Formula & Case & Functional & Remark & Result \\
\hline
Al(EtCp)(CH3)2 adsorbed on Al/Ru-terminated RuAl(110) & - & optB88-vdW//rev-vdW-DF2 & the same calculation in rev-vdW-DF2 missed its lab check; an adsorbate's ring lies on the surface, and has nearly left its metal & adsorption energy E_ads (negative = bound) -2.91 eV; formation energy, ΔE_form, using solid Al, CH4 gas and H2 gas as references 5.08 eV \\
SF6 adsorbed on Si0.5Ge0.5(100), with OH on each dimer's Si and H on its Ge, on alternate sides of the row & coverage 0.82 per nm², intact & rev-vdW-DF2//r²SCAN+rVV10 & not checked against measurements; one random arrangement of the alloy; at best metastable, as a reacted form is lower in r2SCAN+rVV10 & adsorption energy (negative if bound) -0.20 eV \\
AlMeCl2 adsorbed on bare monoclinic HfO2(-111) & undissociated, 0.76 molecules/nm² & RPBE-D3//r²SCAN+rVV10 & not checked against measurements; counts from the monomer, though the vapour can be largely dimers & adsorption energy (negative if bound) -2.76 eV \\
ZrCpCl3 adsorbed on Al-terminated D023-ZrAl3(110) & - & RPBE//rev-vdW-DF2 & the same calculation in rev-vdW-DF2 missed its lab check & adsorption energy E_ads (negative = bound) -0.15 eV; reaction energy to form it from solid zirconium and gaseous CH4, HCl and H2 1.06 eV \\
SiH2Cl2 adsorbed on GaN(10-10), with one OH on each top Ga and one H on each top N & coverage 1.01 per nm², intact & r²SCAN+rVV10 & not checked against measurements; at best metastable, as a reacted form is lower in r2SCAN+rVV10 & adsorption energy (negative if bound) -0.85 eV \\
Ru(Me-amd)2(CO)2 adsorbed on Ru(10-15) precovered with 5.9 O per nm² & 1.69 nm² cell, Me-amd: N,N'-dimethylacetamidinate & r²SCAN+rVV10//rev-vdW-DF2 & the same calculation in rev-vdW-DF2 missed its lab check on clean surfaces; the layer rearranges into a higher form than its reference, and a lower one may exist; the search may have missed a lower arrangement of the layer & adsorption energy E_ads (negative = bound) -4.70 eV \\
trisilylamine adsorbed on Si(111), with one Cl on each top Si atom & undissociated, 0.87 molecules/nm² & ωB97M-V//r²SCAN+rVV10 & not checked against measurements & adsorption energy (negative if bound) -0.42 eV \\
adsorbed CH4 on a bare monoclinic ZrO2 (001) surface & undissociated, 0.93 molecules/nm² & rev-vdW-DF2//r²SCAN+rVV10 & the surface is metastable, as it has a lower form & adsorption energy (negative if bound) -0.17 eV \\
CH3 adsorbed on Rh(111) precovered with 1.9 (MeCp) per nm² & 1.57 nm² cell & r²SCAN+rVV10//rev-vdW-DF2 & the same calculation in rev-vdW-DF2 missed its lab check on clean surfaces; the slab's lower magnetic state isn't used & adsorption energy E_ads (negative = bound) -1.90 eV \\
HCOOH adsorbed on F-precovered Mo(321) with 10.8 F atoms per nm² & slab area 1.11 × 10⁻¹⁴ cm² per cell & r²SCAN+rVV10//rev-vdW-DF2 & the same calculation in rev-vdW-DF2 missed its lab check on clean surfaces & adsorption energy E_ads (negative = bound) -0.82 eV; ΔΔE_ads vs. clean surface (positive = weaker binding) 1.22 eV \\
IrF6 adsorbed on silicon-terminated IrSi(011) (lattice axes b < a < c) with a precoverage of 5.1 F per nm² & slab area 1.57 × 10⁻¹⁴ cm² per cell & rev-vdW-DF2 & this method missed its lab check on clean surfaces; an adsorbed state may be short-lived & adsorption energy E_ads (negative = bound) -1.30 eV \\
ZrCl4 adsorbed on hydroxylated tetragonal SrTiO3(001), SrO-ended, with 3.3 OH that bridge two Sr and 3.3 lattice OH per nm² & coverage 0.83 per nm², intact & HSE06-D3//r²SCAN+rVV10 & not checked against measurements; the real surface's reconstruction is left out; the surface is metastable, as it has a lower form; a bond of the surface opens & adsorption energy (negative if bound) -4.36 eV \\
CH3 adsorbed on Al-terminated Al3Ti(110) precovered with 15.0 F per nm² & slab area 1.4 × 10⁻¹⁴ cm² per cell & RPBE//rev-vdW-DF2 & the same calculation in rev-vdW-DF2 missed its lab check on clean surfaces; the surface itself rearranges; the layer rearranges into a lower form than its reference; may include a further rebuilding of the surface & adsorption energy E_ads (negative = bound) -2.33 eV; ΔΔE_ads vs. clean surface (positive = weaker binding) -0.72 eV \\
ZrCp(NMe2)3 adsorbed on W(110), with half a layer of O in threefold hollows (2×1) & undissociated, 0.88 molecules/nm² & rev-vdW-DF2 & not checked against measurements; at best metastable, as a reacted form is lower in r2SCAN+rVV10 & adsorption energy (negative if bound) -1.46 eV \\
Si3H8 adsorbed on Si-terminated NbSi2(10-12) precovered with 16.3 F per nm² & slab area 1.53 × 10⁻¹⁴ cm² per cell & RPBE//rev-vdW-DF2 & the same calculation in rev-vdW-DF2 missed its lab check on clean surfaces; the surface itself rearranges; the layer rearranges into a lower form than its reference; it may split as it lands; the layer has a lower arrangement that the search missed; may include a further rebuilding of the surface & adsorption energy E_ads (negative = bound) 0.47 eV \\
MoCl5 on the fluorinated (111) surface of bixbyite In2O3 carrying 3.4 bridging F atoms per nm² & undissociated, 0.56 molecules/nm² & r²SCAN+rVV10 & not checked against measurements; at best metastable, as a reacted form is lower in r2SCAN+rVV10; a bond of the surface opens & adsorption energy (negative if bound) -2.39 eV \\